DFT results

Formula; Case; Functional; Remark; Result
amorphous Si3N4 with 4.3 F and 4.3 NH per nm²; etch step (*N)2(*NH)SiF + HF(g) + NH3(g) → (*N)(*NH)SiF2 + *NH + NH3(g) (HF breaking the Si-N back bond (to *N), with NH3 as the proton's relay), at the Si that starts bonded to F at 1.59, N at 1.69, N at 1.80 and N at 1.84 Å, whose 1.84 Å bond breaks, 1.16 nm² cell; r2SCAN+rVV10; "its edge-sharing tetrahedra may be unusually reactive; one patch of a glass that a learned potential made; one site of one small amorphous model; the surface is metastable, as it has a lower form"; "slab HOMO energy vs. vacuum after reaction, with any gas-phase product removed -6.42 eV; slab LUMO energy vs. vacuum after reaction, with any gas-phase product removed -2.05 eV; dipole moment change Δμz per cell (z pointing out of the surface, after minus before the step, any volatile product removed) -0.09 e Å"
(101) surface of α-cristobalite SiO2 with 4.9 Q³ silanols per nm²; "reaction O-Ta(NMe2)2(OH)2* + H2O → O-Ta(NMe2)(OH)3* + HNMe2 (co-reactant's ligand exchange; following O-H* + Ta(NMe2)5 → O-Ta(NMe2)4* + HNMe2 and then O-Ta(NMe2)4* + H2O → O-Ta(NMe2)3(OH)* + HNMe2 and then O-Ta(NMe2)3(OH)* + H2O → O-Ta(NMe2)2(OH)2* + HNMe2; the grafted Ta is bonded to one O and one OH of the surface), calculated in a cell of 1.63 square nanometers"; r2SCAN+rVV10; -; "slab HOMO energy vs. vacuum after reaction (any gas-phase product removed) -5.81 eV; energy of the slab's lowest unoccupied state relative to the vacuum level after reaction and removal of any gas-phase product -2.23 eV; change in slab dipole per cell along the outward normal from before to after the step, once any volatile product has left -0.17 e Å"
Ge(111) with a monolayer of H (one on each outermost Ge atom); etch step (*Ge)Si(OH)3 + HCl(g) → *GeH + SiCl(OH)3(g) (HCl breaking the last Si-Ge back bond), computational cell spanning 1.25 nm² in the surface plane; r2SCAN+rVV10; its k-points omit Γ, so the gap may be too wide; "pre-reaction highest occupied energy level of the slab with respect to vacuum -4.57 eV; lowest unoccupied level of the slab relative to the vacuum level before reaction -3.09 eV; slab HOMO energy vs. vacuum after reaction, with any gas-phase product removed -4.69 eV"
hydroxylated α-Al2O3(0001) (15.3 bridging OH nm⁻²); reaction O-H* + Mg(EtCp)2 → O-Mg(EtCp)* + EtCpH (first ligand exchange), calculated in a cell of 1.37 square nanometers; r2SCAN+rVV10; -; "vacuum-aligned highest occupied eigenvalue of the initial slab -5.57 eV; slab LUMO energy relative to vacuum before the reaction step -0.60 eV; slab HOMO energy vs. vacuum after reaction (any gas-phase product removed) -5.18 eV; energy of the slab's lowest unoccupied state relative to the vacuum level after reaction and removal of any gas-phase product -1.18 eV"
ZrO2(001) (monoclinic phase), hydroxylated with 7.5 bridging OH/nm²; etch step HCl(g) → Cl (on 1 Zr) + H (on 1 O) (HCl splitting its H-Cl bond, starting over Zr and O), computational cell spanning 1.07 nm² in the surface plane; r2SCAN+rVV10; -; "pre-reaction highest occupied energy level of the slab with respect to vacuum -7.10 eV; lowest unoccupied level of the slab relative to the vacuum level before reaction -2.71 eV; change Δp in the outward component of the cell's electric dipole moment from the starting surface to the final state with products adsorbed -0.18 e Å"
Si(110), with one F on each top Si atom; "etch step (*Si)(*SiF)SiF2 + F2(g) → (*SiF)SiF3 + *SiF (F2 breaking the Si-Si back bond; once the site has reacted with 1 F2), 1.25 nm² cell"; r2SCAN+rVV10; its k-points omit Γ, so the gap may be too wide; "pre-reaction highest occupied energy level of the slab with respect to vacuum -7.08 eV; lowest unoccupied level of the slab relative to the vacuum level before reaction -5.07 eV; slab HOMO energy vs. vacuum after reaction, with any gas-phase product removed -7.19 eV; slab LUMO energy vs. vacuum after reaction, with any gas-phase product removed -5.19 eV"
(100) surface of Si0.5Ge0.5 whose dimers each carry OH on silicon and H on germanium, on alternate sides of the row; etch step (*Ge)2(*GeH)Si(OH) + H2O(g) → (*Ge)(*GeH)Si(OH)2 + *GeH (H2O breaking the Si-Ge back bond), Si site with initial bond lengths Si-O 1.66 Å and Si-Ge 2.38, 2.39, 2.46 Å, breaking the 2.39 Å bond, 1.22 nm² cell; r2SCAN+rVV10; "its k-points omit Γ, so the gap may be too wide; one random arrangement of the alloy"; "pre-reaction highest occupied energy level of the slab with respect to vacuum -4.72 eV; lowest unoccupied level of the slab relative to the vacuum level before reaction -3.23 eV"